First-principles data

Crystal  Space group  Theory  Result
SrInAl  Ima2, orthorhombic  r2SCAN  interband ε2 at 3 eV 17; interband ε2 at 5 eV 3.5
La2Rh2Ir3B4  Fmmm, orthorhombic  r2SCAN  interband ε2 at 0.5 eV 15; interband ε2 at 0.75 eV 13; interband ε2 at 1 eV 14; interband ε2 at 1.25 eV 30; interband ε2 at 1.5 eV 25; interband ε2 at 2 eV 23
Zn5Ga4Al  Pmmn, orthorhombic  r2SCAN  interband ε2 at 3 eV 9.5; interband ε2 at 5 eV 2.1
RbZn2F6  P-31m, trigonal  r2SCAN  interband ε2 at 0.5 eV 4.2; interband ε2 at 0.75 eV 0.09; interband ε2 at 1 eV 0.03; interband ε2 at 1.25 eV 3.2; interband ε2 at 1.5 eV 3.1; interband ε2 at 2 eV 2.0